First-principles data

Crystal  Symmetry  Functional  E_form [eV atom⁻¹]
NpAsSe  #11  r²SCAN  -1.51
CeNi₂Cu₂Al  #65  r²SCAN  -0.35
Y₂NHCl₂  #72  GGA-PBE  -1.73
MnPdGa  #194  GGA-PBE  -0.32
TaPt₂Cu  #139  r²SCAN  -0.62
B1 ScSe  -  r2SCAN+rVV10  -1.83
(H3O)Na2(HF)2(HF2)F2  C2/m  r2SCAN+rVV10  -1.94
GdNbVN₄  #36  r²SCAN  -1.32
wurtzite BeTe  -  r²SCAN  -0.46
Na₂Ni₂TiO₅  #2  r2SCAN+U  -2.01
Ba2FeO3  P21/c  HSE  -2.31
Cs₂MnO₃  #12  r²SCAN  -1.75
La₂O(CN₂)₂  #15  GGA-PBE  -1.27
YbCuP  #109  r²SCAN  -1.02
Sr₃CoO₄  #15  r2SCAN+U  -2.55
CuCr2O7  C2  r2SCAN+U  -1.42